crystal & symmetry & theory & result \\
\hline
Hg3PuS2Cl6 & C2/m, No. 12 & HSE06 & calculated least direct gap 2.09 eV \\
Li2MnIrO6 & C2, No. 5 & r²SCAN+U & mean Bader charge (Li) 0.91 e; mean Bader charge (Mn) 2.00 e; mean Bader charge (Ir) 2.24 e; mean Bader charge (O) -1.01 e \\
eta-carbide W4Fe2C & - & r2SCAN & mean Bader charge (W) 0.52 e; mean Bader charge (Fe) -0.13 e; mean Bader charge (C) -1.80 e \\
NbSn2 & P6222, No. 180 & r2SCAN & electrons per atom (filled shells, Nb 4d) 4.5; band centre from the Fermi level (filled shells, Nb 4d) -2.08 eV; electrons per atom (filled shells, Sn 5s) 1.3; band centre from the Fermi level (filled shells, Sn 5s) -7.74 eV; electrons per atom (filled shells, Sn 5p) 2.6; band centre from the Fermi level (filled shells, Sn 5p) -3.77 eV \\
CuSc2SeS3 & R-3m & r2SCAN & volume 20.7 Å³ per atom \\
BiNb3Te3 & P63/m, No. 176 & r²SCAN+rVV10 & unscreened plasma energy of free electrons 1.16 eV; least unscreened plasma energy over polarisations 0.89 eV; lowest plasmon 18.29 eV; sunlight absorbed by an opaque piece 57 %; daylight through a 10 nm film 31 %; width of hyperbolic range 0.00 eV \\
Ba3Ti2NbO9 & P-3m1, No. 164 & r²SCAN+U & elastic constant (C11) 318 GPa; elastic constant (C12) 102 GPa; elastic constant (C13) 96.6 GPa; elastic constant (C33) 324 GPa; elastic constant (C44) 103 GPa; elastic constant (C14) 7.3 GPa \\
Ni2RhSb & C2/m, No. 12 & r2SCAN & nearest neighbours (Ni–Sb) 2.57 Å; nearest neighbours (Ni–Ni) 2.58 Å; nearest neighbours (Ni–Rh) 2.63 Å \\